First-principles data

According to DFT-PBEsol, BaTiO3 in R-3 has a wavenumber of the lowest-lying optical phonon at the Brillouin zone centre (negative if imaginary) of 110.4 cm^-1.
According to DFT-PBEsol, rhombohedral Hf₂Ta₃Pt in R3̄m has a wavenumber of the lowest-lying optical phonon at the Brillouin zone centre (negative if imaginary) of 80.63 cm^-1.
According to hybrid DFT (HSE06), orthorhombic BaCaAu₄Si₄ in Cmmm has a wavenumber of the lowest-lying optical phonon at the Brillouin zone centre (negative if imaginary) of 23.78 cm^-1.
At the DFT-PBEsol level, orthorhombic W₆B₃C in Amm2 shows a wavenumber of the lowest-lying optical phonon at the Brillouin zone centre (negative if imaginary) of 82.59 cm^-1.
At the EAM (force field) level, TiW3 in Immm shows a wavenumber of the lowest-lying optical phonon at the Brillouin zone centre (negative if imaginary) of 122.1 cm^-1.
At the DFT-PBEsol level, TaCrMn in Imma shows a wavenumber of the lowest-lying optical phonon at the Brillouin zone centre (negative if imaginary) of 140.2 cm^-1.
According to DFT (r2SCAN), chalcopyrite CdSnP₂ (+6.75% shear strain between [001] and [100]) has a wavenumber of the lowest-lying optical phonon at the Brillouin zone centre (negative if imaginary) of 59.10 cm^-1.
At the GFN1-xTB (tight binding) level, tetragonal InAl₂P₃ in I4̄m2 shows a wavenumber of the lowest-lying optical phonon at the Brillouin zone centre (negative if imaginary) of 70.59 cm^-1.
At the DFT (r2SCAN) level, rhombohedral Ba₂Ni₂In in R3̄m shows a wavenumber of the lowest-lying optical phonon at the Brillouin zone centre (negative if imaginary) of 33.78 cm^-1.
According to DFT-PBEsol, rhombohedral LaCuO₃ (-1% biaxial strain in the (10-10) plane) has a wavenumber of the lowest-lying optical phonon at the Brillouin zone centre (negative if imaginary) of 64.84 cm^-1.
According to DFT (r2SCAN), rhombohedral Al₂ZnGeO₆ in R3 has a wavenumber of the lowest-lying optical phonon at the Brillouin zone centre (negative if imaginary) of 138.2 cm^-1.
At the DFT-PBEsol level, trigonal ordered Cd₀.₅Zn₀.₅S in P3m1 (-1% biaxial strain in the (0001) plane) shows a wavenumber of the lowest-lying optical phonon at the Brillouin zone centre (negative if imaginary) of 51.09 cm^-1.
According to DFT-PBEsol, Al7P3AsSb3 in R3m has a wavenumber of the lowest-lying optical phonon at the Brillouin zone centre (negative if imaginary) of 33.74 cm^-1, a directionally averaged lattice thermal conductivity κL at 300 K of 18.15 W/m-K, a κ_lat ⊥ c at 300 K of 22.43 W/m-K, a lattice thermal conductivity parallel to c (300 K) of 9.588 W/m-K and a directionally averaged lattice thermal conductivity at 300 K without isotope scattering of 18.30 W/m-K.
According to DFT-PBEsol, tetragonal NaK₂F₃ in I4/mmm has a wavenumber of the lowest-lying optical phonon at the Brillouin zone centre (negative if imaginary) of -37.00 cm^-1, a direction-averaged optical dielectric constant of 1.996, a zero-frequency electronic refractive index (directional average) of 1.413 and a linear birefringence (e-ray index minus o-ray index) of -0.004.
At the PET-OMAD-S (machine-learned potential) level, tetragonal LiIn₂AsTe₂ in I4̄m2 shows a wavenumber of the lowest-lying optical phonon at the Brillouin zone centre (negative if imaginary) of 45.15 cm^-1.
According to DFT-PBEsol, hexagonal BaSi₂ in P6/mmm has a wavenumber of the lowest-lying optical phonon at the Brillouin zone centre (negative if imaginary) of -82.41 cm^-1.
According to DFT-PBEsol, cubic Mg₂Sc₆CO in Fm3̄m has a wavenumber of the lowest-lying optical phonon at the Brillouin zone centre (negative if imaginary) of 70.47 cm^-1.
According to DFT-PBEsol, orthorhombic ordered BaTe₀.₂Se₀.₈ in Immm has a wavenumber of the lowest-lying optical phonon at the Brillouin zone centre (negative if imaginary) of 44.38 cm^-1, a direction-averaged optical dielectric constant of 5.679 and a zero-frequency electronic refractive index (directional average) of 2.383.
According to MACE-MPA-0 (machine-learned potential), tetragonal Cu₂SnGeTe₄ in I4̄2m has a wavenumber of the lowest-lying optical phonon at the Brillouin zone centre (negative if imaginary) of 18.52 cm^-1.
At the PET-OMat-S+D3(BJ) (machine-learned potential) level, rhombohedral In₃Al₂As₃Bi₂ in R3m shows a wavenumber of the lowest-lying optical phonon at the Brillouin zone centre (negative if imaginary) of 21.18 cm^-1.
At the DFT-PBEsol level, MgY3C in Pm-3m (+2% uniaxial strain along [110]) shows a wavenumber of the lowest-lying optical phonon at the Brillouin zone centre (negative if imaginary) of 93.40 cm^-1.
At the SOGGA level, hexagonal CoSn in P6₃/mmc shows a wavenumber of the lowest-lying optical phonon at the Brillouin zone centre (negative if imaginary) of 152.8 cm^-1.
At the HSEsol level, orthorhombic MoNi in Pmma (on the lattice of MoIr) shows a wavenumber of the lowest-lying optical phonon at the Brillouin zone centre (negative if imaginary) of 29.87 cm^-1.
At the DFT (r2SCAN) level, rhombohedral NaLaIn₂Cl₆ in R3 shows a wavenumber of the lowest-lying optical phonon at the Brillouin zone centre (negative if imaginary) of 30.84 cm^-1, a direction-averaged optical dielectric constant of 3.259, a zero-frequency electronic refractive index (directional average) of 1.805 and a linear birefringence (e-ray index minus o-ray index) of -0.013.